{"formula": "Mn at the symmetric (10-12)[1-210] tilt GB in Ru (hcp)", "case": "substituting for Ru, 5.84 solute atoms per nm²", "xc": "r2SCAN + Landauer transport", "remark": "this method missed its lab check on pure metals' clean boundaries; the functionals differ widely on the added resistance; what a magnetic solute adds depends strongly on the functional; the functionals differ on the solute's moment; may not be converged", "RA_↑ [fΩ m²]": 1.08, "spin-down channel area-specific resistance [fΩ m²]": 1.15}
{"formula": "Mn at the fcc Cu Σ13(510)[001] STGB", "case": "substituting for Cu, 1.02 solute atoms per nm²", "xc": "LDA + Landauer transport", "remark": "the same calculation in r2SCAN missed its lab check on pure metals' clean boundaries; the functionals differ widely on the added resistance; what a magnetic solute adds depends strongly on the functional; may not be converged", "RA_↑ [fΩ m²]": 0.231, "spin-down channel area-specific resistance [fΩ m²]": 0.345}